Calculated properties

An O atom (neighbours Ga at 1.87 Å (which has 4 O), In at 2.22 Å (5 O), In at 2.22 Å (5 O), In at 2.23 Å (6 O)) in amorphous indium gallium zinc oxide with an atomic ratio of In:Ga:Zn = 2:1:3 (defect-free, quenched sample 3, 1 eV broadening, energy scale calibrated to ZnO's measured peak) was studied in r2SCAN with half a core hole (remark: not checked against measurements; a learned potential made the glass), where its peak cross-section of the O K-edge absorption (1st of 4 peaks) equals 0.94 Mb, its peak cross-section of the O K-edge absorption (2nd of 4 peaks) equals 1.03 Mb, its peak cross-section of the O K-edge absorption (3rd of 4 peaks) equals 0.90 Mb and its peak cross-section of the O K-edge absorption (4th of 4 peaks) equals 0.45 Mb.
An O atom (neighbours Zn at 1.94 Å (which has 4 O), Zn at 1.95 Å (4 O), In at 2.11 Å (5 O); 3.9 Å from the defect) at an O vacancy (charge 0; the missing O was bonded to 1 In and 3 Zn; nearest metals Zn at 1.6 Å, Zn at 2.1 Å, Zn at 2.3 Å, In at 2.6 Å and Zn at 3.3 Å) in amorphous In-Zn oxide (In:Zn = 1:5) (1 eV broadening, energy scale calibrated to ZnO's measured peak) was studied in r2SCAN with half a core hole (remark: not checked against measurements; a learned potential made the glass), where its peak cross-section of the O K-edge absorption (1st of 3 peaks) equals 0.90 Mb, its peak cross-section of the O K-edge absorption (2nd of 3 peaks) equals 0.97 Mb and its peak cross-section of the O K-edge absorption (3rd of 3 peaks) equals 0.45 Mb.
Within LAK with a full core hole on r2SCAN geometries, an O atom (of a hydroxyl; neighbours In at 2.16 Å (which has 6 O), In at 2.25 Å (6 O), Zn at 2.26 Å (5 O), Zn at 2.45 Å (5 O); H at 0.969 Å; 0.97 Å from the defect) at interstitial H (charge +1; as a hydroxyl; nearest metals In at 2.5 Å, Zn at 2.5 Å, Zn at 2.7 Å, Zn at 2.7 Å and In at 2.7 Å) in amorphous InGaZnO4 quenched at 270 K/ps (1 eV broadening, energy scale calibrated to ZnO's measured peak) (remark: not checked against measurements; a learned potential made the glass) is found to have a peak cross-section of the O K-edge absorption (1st of 2 peaks) of 1.40 Mb and a peak cross-section of the O K-edge absorption (2nd of 2 peaks) of 0.84 Mb.
Within r2SCAN with a full core hole, an O atom (of a hydroxyl; neighbours Ga at 1.87 Å (which has 4 O), Ga at 2.06 Å (5 O); H at 0.972 Å; 0.97 Å from the defect) at interstitial H (charge +1; as a hydroxyl; nearest metals Ga at 2.4 Å, Ga at 2.4 Å, Ga at 2.9 Å, Ga at 3.1 Å and Ga at 3.7 Å) in amorphous ternary oxide containing gallium and zinc in a mole ratio of 1 to 1 (1 eV broadening, energy scale calibrated to ZnO's measured peak) (remark: not checked against measurements; a learned potential made the glass) is found to have a peak cross-section of the O K-edge absorption (1st of 2 peaks) of 1.62 Mb and a peak cross-section of the O K-edge absorption (2nd of 2 peaks) of 0.54 Mb.
Within r2SCAN with half a core hole, an O atom (neighbours Ga at 1.84 Å (which has 4 O), Ga at 1.86 Å (4 O), Ga at 1.98 Å (3 O); 2.16 Å from the defect) at an O vacancy (charge 0; the missing O was bonded to 3 Ga; nearest metals Ga at 1.4 Å, Ga at 1.6 Å, Ga at 2.3 Å, Ga at 3.1 Å and Ga at 3.6 Å) in Ga2O3 in the amorphous state (1 eV broadening, energy scale calibrated to ZnO's measured peak) (remark: not checked against measurements; a learned potential made the glass) is found to have a peak cross-section of the O K-edge absorption (1st of 3 peaks) of 1.30 Mb, a peak cross-section of the O K-edge absorption (2nd of 3 peaks) of 1.05 Mb and a peak cross-section of the O K-edge absorption (3rd of 3 peaks) of 0.51 Mb.
Within r2SCAN with a full core hole, an O atom (neighbours Zn at 1.90 Å (which has 4 O), Zn at 2.01 Å (4 O), Zn at 2.03 Å (4 O), In at 2.29 Å (5 O); 3.36 Å from the defect) at an O vacancy (charge +2; the missing O was bonded to 2 In and 2 Zn; nearest metals In at 2.1 Å, Zn at 2.4 Å, In at 2.6 Å, Zn at 2.8 Å and Zn at 2.8 Å) in amorphous indium gallium zinc oxide with an atomic ratio of In:Ga:Zn = 5:1:3 (1 eV broadening, energy scale calibrated to ZnO's measured peak) (remark: not checked against measurements; a learned potential made the glass; includes a lasting rearrangement of the glass) is found to have a peak cross-section of the O K-edge absorption (1st of 3 peaks) of 1.15 Mb, a peak cross-section of the O K-edge absorption (2nd of 3 peaks) of 0.89 Mb and a peak cross-section of the O K-edge absorption (3rd of 3 peaks) of 0.38 Mb.
Within r2SCAN with a full core hole, an O atom (neighbours Zn at 1.89 Å (which has 4 O), Zn at 1.89 Å (4 O), In at 2.02 Å (5 O)) in amorphous indium gallium zinc oxide with an atomic ratio of In:Ga:Zn = 1:3:6 (defect-free, quenched sample 7, 1 eV broadening, energy scale calibrated to ZnO's measured peak) (remark: not checked against measurements; a learned potential made the glass) is found to have a peak cross-section of the O K-edge absorption (1st of 2 peaks) of 1.09 Mb and a peak cross-section of the O K-edge absorption (2nd of 2 peaks) of 0.53 Mb.
An O atom (neighbours Ga at 1.82 Å (which has 4 O), Ga at 1.96 Å (4 O), Zn at 2.07 Å (6 O)) in amorphous ternary oxide containing gallium and zinc in a mole ratio of 5 to 1 (defect-free, quenched sample 6, 1 eV broadening, energy scale calibrated to ZnO's measured peak) was studied in r2SCAN with half a core hole (remark: not checked against measurements; a learned potential made the glass), where its peak cross-section of the O K-edge absorption (1st of 2 peaks) equals 1.24 Mb and its peak cross-section of the O K-edge absorption (2nd of 2 peaks) equals 0.64 Mb.
An O atom (neighbours Ga at 1.89 Å (which has 4 O), In at 2.17 Å (6 O), In at 2.20 Å (6 O), In at 2.29 Å (5 O)) in amorphous In-Ga-Zn oxide (In:Ga:Zn = 3:1:1) (defect-free, quenched sample 6, 1 eV broadening, energy scale calibrated to ZnO's measured peak) was studied in LAK with a full core hole on r2SCAN geometries (remark: not checked against measurements; a learned potential made the glass), where its peak cross-section of the O K-edge absorption (1st of 3 peaks) equals 0.81 Mb, its peak cross-section of the O K-edge absorption (2nd of 3 peaks) equals 0.95 Mb and its peak cross-section of the O K-edge absorption (3rd of 3 peaks) equals 0.47 Mb.
An O atom (neighbours Ga at 1.88 Å (which has 5 O), In at 2.08 Å (6 O), In at 2.22 Å (6 O)) in amorphous indium gallium zinc oxide with an atomic ratio of In:Ga:Zn = 4:2:3 (defect-free, quenched sample 5, 1 eV broadening, energy scale calibrated to ZnO's measured peak) was studied in r2SCAN with a full core hole (remark: not checked against measurements; a learned potential made the glass), where its peak cross-section of the O K-edge absorption (1st of 3 peaks) equals 0.81 Mb, its peak cross-section of the O K-edge absorption (2nd of 3 peaks) equals 1.10 Mb and its peak cross-section of the O K-edge absorption (3rd of 3 peaks) equals 0.42 Mb.
Within r2SCAN with half a core hole, an O atom (of a hydroxyl; neighbours Ga at 1.91 Å (which has 5 O), Ga at 2.08 Å (5 O), In at 2.52 Å (6 O); H at 0.978 Å; 0.98 Å from the defect) at interstitial H (charge +1; as a hydroxyl; nearest metals Ga at 2.4 Å, In at 2.4 Å, Ga at 2.6 Å, Ga at 2.6 Å and In at 2.8 Å) in amorphous In-Ga oxide (In:Ga = 2:1) (1 eV broadening, energy scale calibrated to ZnO's measured peak) (remark: not checked against measurements; a learned potential made the glass; includes a lasting rearrangement of the glass) is found to have a peak cross-section of the O K-edge absorption (1st of 2 peaks) of 1.01 Mb and a peak cross-section of the O K-edge absorption (2nd of 2 peaks) of 1.43 Mb.
Within r2SCAN with a full core hole, an O atom (of a hydroxyl; neighbours Ga at 1.97 Å (which has 4 O), In at 2.21 Å (6 O), In at 2.42 Å (6 O); H at 0.995 Å; 1.0 Å from the defect) at interstitial H (charge +1; as a hydroxyl; nearest metals Ga at 2.3 Å, In at 2.6 Å, In at 2.6 Å, Ga at 2.7 Å and Ga at 2.7 Å) in amorphous In-Ga oxide (In:Ga = 1:2) (1 eV broadening, energy scale calibrated to ZnO's measured peak) (remark: not checked against measurements; a learned potential made the glass) is found to have a peak cross-section of the O K-edge absorption (the only peak) of 1.43 Mb.
An O atom (of a hydroxyl; neighbours Ga at 1.93 Å (which has 5 O), Zn at 2.18 Å (5 O), Zn at 2.24 Å (5 O); H at 0.971 Å; 0.97 Å from the defect) at interstitial H (charge +1; as a hydroxyl; nearest metals Ga at 2.3 Å, Zn at 2.6 Å, Zn at 2.6 Å, Ga at 3.0 Å and Zn at 3.3 Å) in amorphous Ga-Zn oxide (Ga:Zn = 2:1) (1 eV broadening, energy scale calibrated to ZnO's measured peak) was studied in r2SCAN with half a core hole (remark: not checked against measurements; a learned potential made the glass), where its peak cross-section of the O K-edge absorption (1st of 3 peaks) equals 1.74 Mb, its peak cross-section of the O K-edge absorption (2nd of 3 peaks) equals 0.86 Mb and its peak cross-section of the O K-edge absorption (3rd of 3 peaks) equals 0.67 Mb.
An O atom (neighbours Ga at 1.87 Å (which has 4 O), Zn at 2.01 Å (4 O), Zn at 2.06 Å (4 O), Zn at 2.12 Å (5 O)) in amorphous ternary oxide containing gallium and zinc in a mole ratio of 1 to 2 (defect-free, quenched sample 4, 1 eV broadening, energy scale calibrated to ZnO's measured peak) was studied in LAK with a full core hole on r2SCAN geometries (remark: not checked against measurements; a learned potential made the glass), where its peak cross-section of the O K-edge absorption (1st of 3 peaks) equals 1.27 Mb, its peak cross-section of the O K-edge absorption (2nd of 3 peaks) equals 0.55 Mb and its peak cross-section of the O K-edge absorption (3rd of 3 peaks) equals 0.53 Mb.
An O atom (neighbours Ga at 1.92 Å (which has 6 O), In at 2.13 Å (6 O), In at 2.20 Å (6 O), In at 2.23 Å (5 O)) in amorphous ternary oxide containing indium and gallium in a mole ratio of 3 to 1 (defect-free, quenched sample 6, 1 eV broadening, energy scale calibrated to ZnO's measured peak) was studied in r2SCAN with half a core hole (remark: not checked against measurements; a learned potential made the glass), where its peak cross-section of the O K-edge absorption (1st of 4 peaks) equals 0.65 Mb, its peak cross-section of the O K-edge absorption (2nd of 4 peaks) equals 0.81 Mb, its peak cross-section of the O K-edge absorption (3rd of 4 peaks) equals 0.79 Mb and its peak cross-section of the O K-edge absorption (4th of 4 peaks) equals 1.03 Mb.
An O atom (neighbours In at 2.09 Å (which has 5 O), In at 2.11 Å (6 O), In at 2.15 Å (6 O)) in amorphous In-Zn oxide (In:Zn = 5:1) (defect-free, quenched sample 4, 1 eV broadening, energy scale calibrated to ZnO's measured peak) was studied in r2SCAN with a full core hole (remark: not checked against measurements; a learned potential made the glass), where its peak cross-section of the O K-edge absorption (1st of 3 peaks) equals 0.88 Mb, its peak cross-section of the O K-edge absorption (2nd of 3 peaks) equals 0.77 Mb and its peak cross-section of the O K-edge absorption (3rd of 3 peaks) equals 0.83 Mb.
Within LAK with a full core hole on r2SCAN geometries, an O atom (neighbours Ga at 1.84 Å (which has 4 O), Ga at 1.90 Å (5 O), In at 2.13 Å (5 O)) in amorphous In-Ga oxide (In:Ga = 1:5) (defect-free, quenched sample 5, 1 eV broadening, energy scale calibrated to ZnO's measured peak) (remark: not checked against measurements; a learned potential made the glass) is found to have a peak cross-section of the O K-edge absorption (1st of 2 peaks) of 1.13 Mb and a peak cross-section of the O K-edge absorption (2nd of 2 peaks) of 1.07 Mb.
Within r2SCAN with a full core hole, an O atom (neighbours Ga at 1.87 Å (which has 4 O), Ga at 1.91 Å (6 O), In at 2.02 Å (4 O)) in amorphous indium gallium zinc oxide with an atomic ratio of In:Ga:Zn = 1:4:1 (defect-free, quenched sample 6, 1 eV broadening, energy scale calibrated to ZnO's measured peak) (remark: not checked against measurements; a learned potential made the glass) is found to have a peak cross-section of the O K-edge absorption (1st of 5 peaks) of 0.86 Mb, a peak cross-section of the O K-edge absorption (2nd of 5 peaks) of 0.82 Mb, a peak cross-section of the O K-edge absorption (3rd of 5 peaks) of 0.82 Mb, a peak cross-section of the O K-edge absorption (4th of 5 peaks) of 0.63 Mb and a peak cross-section of the O K-edge absorption (5th of 5 peaks) of 0.55 Mb.
Within r2SCAN with half a core hole, an O atom (neighbours Ga at 1.93 Å (which has 4 O), Zn at 1.97 Å (4 O), Ga at 2.00 Å (4 O), In at 2.21 Å (5 O); 2.47 Å from the defect) at an O vacancy (charge +2; the missing O was bonded to 2 In, 1 Ga and 1 Zn; nearest metals Ga at 2.0 Å, In at 2.1 Å, Zn at 2.2 Å, In at 2.2 Å and In at 3.4 Å) in amorphous In-Ga-Zn oxide (In:Ga:Zn = 3:2:1) (1 eV broadening, energy scale calibrated to ZnO's measured peak) (remark: not checked against measurements; a learned potential made the glass) is found to have a peak cross-section of the O K-edge absorption (the only peak) of 1.53 Mb.
Within r2SCAN with a full core hole, an O atom (neighbours Ga at 1.86 Å (which has 4 O), Ga at 1.91 Å (4 O), In at 2.13 Å (5 O)) in amorphous indium gallium zinc oxide with an atomic ratio of In:Ga:Zn = 2:3:1 (defect-free, quenched sample 7, rearranged to a lower form, 1 eV broadening, energy scale calibrated to ZnO's measured peak) (remark: not checked against measurements; a learned potential made the glass) is found to have a peak cross-section of the O K-edge absorption (1st of 4 peaks) of 1.30 Mb, a peak cross-section of the O K-edge absorption (2nd of 4 peaks) of 1.11 Mb, a peak cross-section of the O K-edge absorption (3rd of 4 peaks) of 0.37 Mb and a peak cross-section of the O K-edge absorption (4th of 4 peaks) of 0.40 Mb.
An O atom (of a hydroxyl; neighbours Ga at 1.99 Å (which has 5 O), Zn at 2.25 Å (4 O), In at 2.28 Å (6 O); H at 1.003 Å; 1.0 Å from the defect) at interstitial H (charge +1; as a hydroxyl; nearest metals Zn at 2.3 Å, In at 2.4 Å, Ga at 2.6 Å, In at 2.6 Å and Ga at 2.8 Å) in amorphous indium gallium zinc oxide with an atomic ratio of In:Ga:Zn = 1:2:1 (1 eV broadening, energy scale calibrated to ZnO's measured peak) was studied in LAK with a full core hole on r2SCAN geometries (remark: not checked against measurements; a learned potential made the glass), where its peak cross-section of the O K-edge absorption (1st of 3 peaks) equals 1.13 Mb, its peak cross-section of the O K-edge absorption (2nd of 3 peaks) equals 1.33 Mb and its peak cross-section of the O K-edge absorption (3rd of 3 peaks) equals 0.46 Mb.
Within r2SCAN with a full core hole, an O atom (neighbours Ga at 1.84 Å (which has 4 O), Ga at 1.90 Å (4 O), In at 2.14 Å (5 O); 2.1 Å from the defect) at an O vacancy (charge +2; the missing O was bonded to 1 In, 2 Ga and 1 Zn; nearest metals In at 1.9 Å, Ga at 2.2 Å, Zn at 2.2 Å, Ga at 2.3 Å and Zn at 2.9 Å) in amorphous indium gallium zinc oxide with an atomic ratio of In:Ga:Zn = 2:1:1 (1 eV broadening, energy scale calibrated to ZnO's measured peak) (remark: not checked against measurements; a learned potential made the glass) is found to have a peak cross-section of the O K-edge absorption (1st of 4 peaks) of 0.82 Mb, a peak cross-section of the O K-edge absorption (2nd of 4 peaks) of 0.91 Mb, a peak cross-section of the O K-edge absorption (3rd of 4 peaks) of 1.04 Mb and a peak cross-section of the O K-edge absorption (4th of 4 peaks) of 0.44 Mb.
Within LAK with a full core hole on r2SCAN geometries, an O atom (neighbours Ga at 1.85 Å (which has 5 O), Zn at 1.97 Å (4 O), In at 2.20 Å (6 O), In at 2.58 Å (6 O)) in amorphous In-Ga-Zn oxide (In:Ga:Zn = 2:1:2) (defect-free, quenched sample 6, 1 eV broadening, energy scale calibrated to ZnO's measured peak) (remark: not checked against measurements; a learned potential made the glass) is found to have a peak cross-section of the O K-edge absorption (1st of 3 peaks) of 1.05 Mb, a peak cross-section of the O K-edge absorption (2nd of 3 peaks) of 0.72 Mb and a peak cross-section of the O K-edge absorption (3rd of 3 peaks) of 0.49 Mb.
Within r2SCAN with half a core hole, an O atom (neighbours Zn at 1.96 Å (which has 4 O), Zn at 2.01 Å (4 O), Zn at 2.03 Å (4 O), In at 2.14 Å (5 O)) in amorphous In-Zn oxide (In:Zn = 1:3) (defect-free, quenched sample 7, 1 eV broadening, energy scale calibrated to ZnO's measured peak) (remark: not checked against measurements; a learned potential made the glass) is found to have a peak cross-section of the O K-edge absorption (1st of 3 peaks) of 1.16 Mb, a peak cross-section of the O K-edge absorption (2nd of 3 peaks) of 1.25 Mb and a peak cross-section of the O K-edge absorption (3rd of 3 peaks) of 0.52 Mb.
Within r2SCAN with a full core hole, an O atom (neighbours Ga at 1.87 Å (which has 4 O), Zn at 1.94 Å (4 O), In at 2.13 Å (5 O); 2.86 Å from the defect) at an O vacancy (charge +2; the missing O was bonded to 1 In and 2 Zn; nearest metals Zn at 1.9 Å, Zn at 2.2 Å, Zn at 2.6 Å, In at 3.0 Å and In at 3.4 Å) in amorphous indium gallium zinc oxide with an atomic ratio of In:Ga:Zn = 1:1:4 (1 eV broadening, energy scale calibrated to ZnO's measured peak) (remark: not checked against measurements; a learned potential made the glass) is found to have a peak cross-section of the O K-edge absorption (1st of 3 peaks) of 1.00 Mb, a peak cross-section of the O K-edge absorption (2nd of 3 peaks) of 0.80 Mb and a peak cross-section of the O K-edge absorption (3rd of 3 peaks) of 0.47 Mb.
Within LAK with a full core hole on r2SCAN geometries, an O atom (neighbours Ga at 1.91 Å (which has 4 O), Zn at 1.92 Å (4 O), Zn at 1.97 Å (3 O), Zn at 2.06 Å (3 O); 2.77 Å from the defect) at an O vacancy (charge 0; the missing O was bonded to 4 Zn; nearest metals Zn at 1.6 Å, Zn at 1.7 Å, Zn at 1.7 Å, Zn at 1.9 Å and Zn at 3.7 Å) in amorphous ternary oxide containing gallium and zinc in a mole ratio of 1 to 5 (1 eV broadening, energy scale calibrated to ZnO's measured peak) (remark: not checked against measurements; a learned potential made the glass) is found to have a peak cross-section of the O K-edge absorption (1st of 2 peaks) of 1.14 Mb and a peak cross-section of the O K-edge absorption (2nd of 2 peaks) of 0.50 Mb.
The mean spectrum of 8 random O atoms in amorphous ternary oxide containing indium and zinc in a mole ratio of 2 to 1 (defect-free, quenched sample 7, 1 eV broadening, energy scale calibrated to ZnO's measured peak) was studied in LAK with a full core hole on r2SCAN geometries (remark: not checked against measurements; a learned potential made the glass), where its peak cross-section of the O K-edge absorption (1st of 2 peaks) equals 0.92 Mb and its peak cross-section of the O K-edge absorption (2nd of 2 peaks) equals 0.74 Mb.
An O atom (neighbours In at 2.09 Å (which has 4 O), In at 2.17 Å (6 O), In at 2.19 Å (5 O), In at 2.27 Å (6 O)) in amorphous In-Ga-Zn oxide (In:Ga:Zn = 4:1:1) (defect-free, quenched sample 7, 1 eV broadening, energy scale calibrated to ZnO's measured peak) was studied in r2SCAN with half a core hole (remark: not checked against measurements; a learned potential made the glass), where its peak cross-section of the O K-edge absorption (1st of 3 peaks) equals 1.00 Mb, its peak cross-section of the O K-edge absorption (2nd of 3 peaks) equals 0.85 Mb and its peak cross-section of the O K-edge absorption (3rd of 3 peaks) equals 0.95 Mb.
Within r2SCAN with a full core hole, an O atom (of a hydroxyl; neighbours Zn at 2.18 Å (which has 5 O), In at 2.24 Å (5 O), In at 2.25 Å (5 O); H at 0.986 Å; 0.99 Å from the defect) at interstitial H (charge +1; as a hydroxyl; nearest metals Zn at 2.3 Å, Zn at 2.3 Å, Zn at 2.6 Å, In at 2.6 Å and In at 2.8 Å) in amorphous ternary oxide containing indium and zinc in a mole ratio of 1 to 1 (1 eV broadening, energy scale calibrated to ZnO's measured peak) (remark: not checked against measurements; a learned potential made the glass) is found to have a peak cross-section of the O K-edge absorption (the only peak) of 1.23 Mb.